First-principles data

Q: What does r²SCAN with semicore states give for an In atom (bonded to 6 O at 2.10 to 2.39 Å) in amorphous InGaZnO4 of low density (5.24 g/cm³) (defect-free, quenched sample 7) (remark: such values missed their lab check, which had only other elements; a learned potential made the glass)?
A: The C_Q (e²qQ/h) of ¹¹⁵In is 157 MHz.